- K2Cu3US5 (space group Cmcm): r²SCAN occupied U 5f band center relative to the Fermi level -1.10 eV, electron occupation of the 3p subshell per sulfur atom 4.8, occupied S 3p band center relative to the Fermi level -3.40 eV
- Ti$_2$InSb$_3$ (space group P$\bar{4}$m2, #115): r²SCAN occupied Sb 5s band center relative to the Fermi level -9.38 eV, electron occupation of the 5p subshell per antimony atom 3.5, occupied Sb 5p band center relative to the Fermi level -3.02 eV
- Cu$_2$AlTeSe$_2$ (space group Cmc2$_1$, #36): r²SCAN occupied Te 5p band center relative to the Fermi level -2.89 eV, electron occupation of the 4p subshell per selenium atom 4.8, occupied Se 4p band center relative to the Fermi level -3.32 eV
- Li3PdPu2Se6 (space group C2/m): r²SCAN occupied Se 4p band center relative to the Fermi level -2.73 eV
- TiTa2Se4S2 (space group P3m1): r²SCAN+rVV10 occupied S 3p band center relative to the Fermi level -3.06 eV
- EuPd$_2$P$_2$ (space group I4/mmm, #139): r²SCAN occupied P 3p band center relative to the Fermi level -4.59 eV
- Y2AsP (space group P4/mmm): r²SCAN occupied P 3p band center relative to the Fermi level -2.20 eV
- ordered Bi$_2$Te$_{2.5}$Se$_{0.5}$ (space group C2/m, #12): r²SCAN+rVV10 occupied Te 5p band center relative to the Fermi level -2.00 eV, electron occupation of the 4p subshell per selenium atom 4.6, occupied Se 4p band center relative to the Fermi level -2.99 eV
- Hf3TiC2Sb2 (space group P3m1): r²SCAN occupied Sb 5s band center relative to the Fermi level -10.02 eV, electron occupation of the 5p subshell per antimony atom 3.5, occupied Sb 5p band center relative to the Fermi level -3.63 eV
- La$_4$AuAsTe$_2$ (space group P2/m, #10): r²SCAN+rVV10 occupied Te 5p band center relative to the Fermi level -3.53 eV
- HgSnBi$_2$ (space group R$\bar{3}$m, #166): r²SCAN+rVV10 occupied Bi 6s band center relative to the Fermi level -10.93 eV, electron occupation of the 6p subshell per bismuth atom 3.4, occupied Bi 6p band center relative to the Fermi level -2.70 eV
- Th4GeAsTe2 (space group P2/m): r²SCAN+rVV10 occupied Te 5s band center relative to the Fermi level -12.49 eV, electron occupation of the 5p subshell per tellurium atom 4.3, occupied Te 5p band center relative to the Fermi level -4.28 eV
- Y$_3$GeTe$_2$ (space group C2/m, #12): r²SCAN+rVV10 occupied Te 5s band center relative to the Fermi level -12.55 eV, electron occupation of the 5p subshell per tellurium atom 4.6, occupied Te 5p band center relative to the Fermi level -4.21 eV
- InMo$_3$Se$_3$ (space group P6$_3$/m, #176): r²SCAN occupied Se 4p band center relative to the Fermi level -4.03 eV
- Ni$_4$InSe$_8$ (space group F$\bar{4}$3m, #216): r²SCAN occupied Se 4p band center relative to the Fermi level -3.55 eV
- In$_4$As$_3$Se (space group I$\bar{4}$2m, #121): r²SCAN+rVV10 occupied As 4p band center relative to the Fermi level -4.08 eV, electron occupation of the 4p subshell per selenium atom 4.4, occupied Se 4p band center relative to the Fermi level -4.79 eV
- Y$_3$BiS$_2$ (space group P$\bar{3}$m1, #164): r²SCAN occupied S 3p band center relative to the Fermi level -5.52 eV
- Y$_6$C$_2$Te$_3$S (space group C2/m, #12): r²SCAN occupied Te 5p band center relative to the Fermi level -3.73 eV, electron occupation of the 3p subshell per sulfur atom 4.7, occupied S 3p band center relative to the Fermi level -5.28 eV
- La$_2$CrC$_2$ (space group P4$_2$/mnm, #136): r²SCAN occupied C 2p band center relative to the Fermi level -2.98 eV
- Tl$_3$Cu$_2$SnBr$_9$ (space group P$\bar{3}$m1, #164): r²SCAN+rVV10 occupied Sn 5s band center relative to the Fermi level -6.97 eV, electron occupation of the 5p subshell per tin atom 1.8, electron occupation of the 4p subshell per bromine atom 5.4, occupied Br 4p band center relative to the Fermi level -2.94 eV
- Ag$_2$BiSbTe$_4$ (space group I$\bar{4}$m2, #119): r²SCAN+rVV10 occupied Sb 5s band center relative to the Fermi level -9.20 eV, electron occupation of the 5p subshell per antimony atom 2.8, electron occupation of the 5s subshell per tellurium atom 1.9, occupied Te 5s band center relative to the Fermi level -11.31 eV, electron occupation of the 5p subshell per tellurium atom 4.4, occupied Te 5p band center relative to the Fermi level -2.91 eV
- La$_6$As$_2$Te$_3$S (space group C2/m, #12): r²SCAN+rVV10 occupied S 3p band center relative to the Fermi level -4.68 eV
- Sc4Ta2Ga3C3 (space group C2/c): r²SCAN occupied Ga 4p band center relative to the Fermi level -2.35 eV, electron occupation of the 2p subshell per carbon atom 3.4, occupied C 2p band center relative to the Fermi level -3.23 eV
- La8As3Se4S (space group R-3m): r²SCAN+rVV10 occupied As 4p band center relative to the Fermi level -2.68 eV, electron occupation of the 4p subshell per selenium atom 4.5, occupied Se 4p band center relative to the Fermi level -4.27 eV, electron occupation of the 3p subshell per sulfur atom 4.5, occupied S 3p band center relative to the Fermi level -4.55 eV